Simulation summary

Q: What does r2SCAN + SOC give for W4Na2O13 in C2/m?
A: The number density of carriers of each sign without doping at 900 K is 1.3e+16 cm^-3.